hexagonal La2O3 [P-3m1], C on La's site, net spin 0 μB at charge -1 and 1 μB at charge -2, in a metastable form at charge -1
functional: DD-r²SCAN
remark: it has rearranged away from the named sites; one charge is never the lowest (negative U); the same atoms are lower as another defect; such values missed their lab check
Franck–Condon relaxation energy in charge state -1 after a vertical transition from charge state -2: 1.44 eV
Huang–Rhys factor for lattice relaxation after the charge-state change -2 → -1, evaluated in charge state -1: 43
1D effective phonon energy ħΩ, charge -1, -1/-2 CCD: 30 meV
Franck–Condon relaxation energy in charge state -2 after a vertical transition from charge state -1: 1.22 eV
Huang–Rhys factor for lattice relaxation after the charge-state change -1 → -2, evaluated in charge state -2: 34
1D effective phonon energy ħΩ, charge -2, -1/-2 CCD: 31 meV

β-Si3N4 [P63/m], C on Si's site next to C on Si's site, net spin 1 μB at charge -1 and 0 μB at charge -2, in a metastable form at charge -1
functional: HISS
remark: one charge is never the lowest (negative U); such values missed their lab check
Franck–Condon relaxation energy in charge state -1 after a vertical transition from charge state -2: 0.95 eV
Huang–Rhys factor for lattice relaxation after the charge-state change -2 → -1, evaluated in charge state -1: 11
1D effective phonon energy ħΩ, charge -1, -1/-2 CCD: 77 meV
Franck–Condon relaxation energy in charge state -2 after a vertical transition from charge state -1: 0.99 eV
Huang–Rhys factor for lattice relaxation after the charge-state change -1 → -2, evaluated in charge state -2: 11
1D effective phonon energy ħΩ, charge -2, -1/-2 CCD: 84 meV

diamond cubic Si [Fd-3m], Bi on Si's site next to interstitial N, net spin 0 μB at charge +2 and 1 μB at charge +1
functional: HSE
remark: such values missed their lab check
Franck–Condon relaxation energy in charge state +2 after a vertical transition from charge state +1: 0.18 eV
Huang–Rhys factor for lattice relaxation after the charge-state change +1 → +2, evaluated in charge state +2: 9.3
1D effective phonon energy ħΩ, charge +2, +2/+1 CCD: 20 meV
Franck–Condon relaxation energy in charge state +1 after a vertical transition from charge state +2: 0.12 eV
Huang–Rhys factor for lattice relaxation after the charge-state change +2 → +1, evaluated in charge state +1: 6.1
1D effective phonon energy ħΩ, charge +1, +2/+1 CCD: 20 meV

AlN, antimony-for-nitrogen substitution, M_tot = 0 μ_B at q = 0, M_tot = 1 μ_B at q = -1
functional: HSE
remark: from an extrapolated curve; such values missed their lab check
Franck–Condon relaxation energy in charge state -1 after a vertical transition from charge state 0: 1.19 eV
Huang–Rhys factor for lattice relaxation after the charge-state change 0 → -1, evaluated in charge state -1: 25

β-Ga2O3 [C2/m], vacancy–carbon complex (V_O–C_O), O sites: CN = 3 to Ga, d_avg = 1.91 Å, and CN = 4 to Ga, d_avg = 2.01 Å, M = 0 μB (q = 0), 1 μB (q = -1)
functional: r²SCAN
remark: one charge is never the lowest (negative U); such values missed their lab check
Franck–Condon relaxation energy in charge state 0 after a vertical transition from charge state -1: 1.53 eV

4H-SiC [P63mc], Si on C's site next to interstitial O, on the hexagonal site of C, net spin 1 μB at charge -1 and 0 μB at charge -2
functional: DD-r²SCAN
remark: one charge is never the lowest (negative U); such values missed their lab check
Franck–Condon relaxation energy in charge state -1 after a vertical transition from charge state -2: 0.77 eV
Huang–Rhys factor for lattice relaxation after the charge-state change -2 → -1, evaluated in charge state -1: 16
1D effective phonon energy ħΩ, charge -1, -1/-2 CCD: 45 meV
Franck–Condon relaxation energy in charge state -2 after a vertical transition from charge state -1: 0.78 eV
Huang–Rhys factor for lattice relaxation after the charge-state change -1 → -2, evaluated in charge state -2: 16
1D effective phonon energy ħΩ, charge -2, -1/-2 CCD: 44 meV

ZnSe, lead-for-zinc substitution, M_tot = 0 μ_B at q = +2, M_tot = 1 μ_B at q = +1
functional: HSE
remark: such values missed their lab check
Franck–Condon relaxation energy in charge state +2 after a vertical transition from charge state +1: 0.36 eV
Huang–Rhys factor for lattice relaxation after the charge-state change +1 → +2, evaluated in charge state +2: 17
1D effective phonon energy ħΩ, charge +2, +2/+1 CCD: 20 meV
Franck–Condon relaxation energy in charge state +1 after a vertical transition from charge state +2: 0.42 eV
Huang–Rhys factor for lattice relaxation after the charge-state change +2 → +1, evaluated in charge state +1: 20
1D effective phonon energy ħΩ, charge +1, +2/+1 CCD: 20 meV

monoclinic HfO2, hydrogen–titanium complex (H_i–Ti_Hf), net spin moment: 0 μB for charge -1, 1 μB for charge -2, metastable defect configuration for charge -1
functional: HSE
remark: one charge is never the lowest (negative U); the pair isn't bound at some charges; such values missed their lab check
Franck–Condon relaxation energy in charge state -1 after a vertical transition from charge state -2: 1.04 eV
Huang–Rhys factor for lattice relaxation after the charge-state change -2 → -1, evaluated in charge state -1: 19
1D effective phonon energy ħΩ, charge -1, -1/-2 CCD: 48 meV
Franck–Condon relaxation energy in charge state -2 after a vertical transition from charge state -1: 1.09 eV
Huang–Rhys factor for lattice relaxation after the charge-state change -1 → -2, evaluated in charge state -2: 21
1D effective phonon energy ħΩ, charge -2, -1/-2 CCD: 46 meV

sinoite (Si2N2O), scandium-for-silicon substitution, M_tot = 2 μ_B at q = +1, M_tot = 1 μ_B at q = 0
functional: HSE
remark: from an extrapolated curve; such values missed their lab check
Franck–Condon relaxation energy in charge state +1 after a vertical transition from charge state 0: 0.79 eV
Huang–Rhys factor for lattice relaxation after the charge-state change 0 → +1, evaluated in charge state +1: 12

monoclinic ZrO2 [P21/c], interstitial Zr, net spin 0 μB at charge +2 and 1 μB at charge +1
functional: r²SCAN
remark: a lower electronic state was found; such values missed their lab check
Franck–Condon relaxation energy in charge state +2 after a vertical transition from charge state +1: 0.70 eV
Huang–Rhys factor for lattice relaxation after the charge-state change +1 → +2, evaluated in charge state +2: 17
1D effective phonon energy ħΩ, charge +2, +2/+1 CCD: 31 meV
Franck–Condon relaxation energy in charge state +1 after a vertical transition from charge state +2: 0.67 eV
Huang–Rhys factor for lattice relaxation after the charge-state change +2 → +1, evaluated in charge state +1: 16
1D effective phonon energy ħΩ, charge +1, +2/+1 CCD: 30 meV

zinc-blende GeSi [F-43m], Se on Ge's site
functional: DD-RSH-CAM
remark: unreliable, as a larger cell changes the relaxation energy greatly
lattice reorganization energy λ (e⁻ capture, initial q = +2): 0.08 eV

rutile (TiO2), palladium-for-titanium substitution, M_tot = 1 μ_B at q = -1, M_tot = 2 μ_B at q = -2
functional: DD-r²SCAN
remark: depends on the cell's size; such values missed their lab check
Franck–Condon relaxation energy in charge state -1 after a vertical transition from charge state -2: 1.12 eV
Huang–Rhys factor for lattice relaxation after the charge-state change -2 → -1, evaluated in charge state -1: 21
1D effective phonon energy ħΩ, charge -1, -1/-2 CCD: 47 meV
Franck–Condon relaxation energy in charge state -2 after a vertical transition from charge state -1: 1.13 eV
Huang–Rhys factor for lattice relaxation after the charge-state change -1 → -2, evaluated in charge state -2: 22
1D effective phonon energy ħΩ, charge -2, -1/-2 CCD: 44 meV

alpha-quartz GeO2 [P3121], Mg on Ge's site, net spin 1 μB at charge -1 and 0 μB at charge -2
functional: HISS
remark: such values missed their lab check
Franck–Condon relaxation energy in charge state -1 after a vertical transition from charge state -2: 1.30 eV
Huang–Rhys factor for lattice relaxation after the charge-state change -2 → -1, evaluated in charge state -1: 39
1D effective phonon energy ħΩ, charge -1, -1/-2 CCD: 28 meV
Franck–Condon relaxation energy in charge state -2 after a vertical transition from charge state -1: 1.52 eV
Huang–Rhys factor for lattice relaxation after the charge-state change -1 → -2, evaluated in charge state -2: 39
1D effective phonon energy ħΩ, charge -2, -1/-2 CCD: 34 meV

InP, native indium interstitial, M_tot = 1 μ_B at q = +2, M_tot = 0 μ_B at q = +1
functional: r²SCAN
remark: such values missed their lab check
Franck–Condon relaxation energy in charge state +2 after a vertical transition from charge state +1: 0.18 eV
Huang–Rhys factor for lattice relaxation after the charge-state change +1 → +2, evaluated in charge state +2: 7.6
1D effective phonon energy ħΩ, charge +2, +2/+1 CCD: 22 meV
Franck–Condon relaxation energy in charge state +1 after a vertical transition from charge state +2: 0.15 eV
Huang–Rhys factor for lattice relaxation after the charge-state change +2 → +1, evaluated in charge state +1: 6.7
1D effective phonon energy ħΩ, charge +1, +2/+1 CCD: 21 meV

GaN, hydrogen–oxygen complex (H_i–O_N), net spin moment: 0 μB for charge +2, 1 μB for charge +1, metastable defect configuration for charge +2
functional: DD-r²SCAN
remark: one charge is never the lowest (negative U); the pair isn't bound at some charges; from an extrapolated curve; such values missed their lab check
Franck–Condon relaxation energy in charge state +1 after a vertical transition from charge state +2: 1.04 eV
Huang–Rhys factor for lattice relaxation after the charge-state change +2 → +1, evaluated in charge state +1: 36

zinc blende ZnS, sulfur vacancy, M_tot = 0 μ_B at q = 0, M_tot = 1 μ_B at q = -1
functional: HSE
remark: such values missed their lab check
Franck–Condon relaxation energy in charge state 0 after a vertical transition from charge state -1: 0.79 eV
Huang–Rhys factor for lattice relaxation after the charge-state change -1 → 0, evaluated in charge state 0: 55
1D effective phonon energy ħΩ, charge 0, 0/-1 CCD: 13 meV
1D effective phonon energy ħΩ, charge -1, 0/-1 CCD: 15 meV
spectral width of the emission at T = 0 K (h⁺ capture, initial q = -1): 0.27 eV